Simulation summary

| Crystal | Space group | Case | Method | Remark | Result |
|---|---|---|---|---|---|
| HfO2 | Pca21 | Si on Hf's site next to Y on Hf's site, charge 0, spin 1/2, about C1 symmetry | r2SCAN on HSE06 geometries | a lower, rearranged state exists; the electron may be partly the host's own | total spin population on the Hf atoms -0.03 electrons; total spin population on the O atoms 1.03 electrons; total spin population on the Si atoms 0.00 electrons; total spin population on the Y atoms 0.00 electrons |
| ZrHfO₄ | Pc, No. 7 | La_{Hf}-Ti_{Hf} associate, polar o-phase, (001) planes stacked Hf/Zr/Hf/Zr, q = 0, spin state S = 1/2, local symmetry ~C1 | r2SCAN on HSE06 geometries | a lower, rearranged state exists | total spin population on the Hf atoms -0.01 electrons; total spin population on the La atoms 0.01 electrons; total spin population on the O atoms 1.05 electrons; total spin population on the Ti atoms -0.03 electrons; total spin population on the Zr atoms -0.01 electrons |
| hafnon (HfSiO₄) | - | Mn_{Hf}, charge -1, spin 2, approx. C2v | r2SCAN on HSE06 geometries | - | total spin population on the Hf atoms 0.01 electrons; total spin population on the Mn atoms 3.80 electrons; total spin population on the O atoms 0.18 electrons; total spin population on the Si atoms 0.01 electrons |
| hexagonal La2O3 | P-3m1 | Hf on La's site next to a vacancy of O, charge 0, spin 1/2, on the O site with 4 La at a mean 2.39 Å, about Cs symmetry | HSE06 | this charge is never the stable one | total spin population on the Hf atoms 0.07 electrons; total spin population on the La atoms 0.55 electrons; total spin population on the O atoms 0.38 electrons |
| monoclinic ZrO₂ | - | Hf_{Zr}-Oᵢ associate, spin-1/2 center with charge -1 and roughly C1 symmetry | HSE06 | this charge is never the stable one | total spin population on the Hf atoms -0.01 electrons; total spin population on the O atoms 1.04 electrons; total spin population on the Zr atoms -0.04 electrons |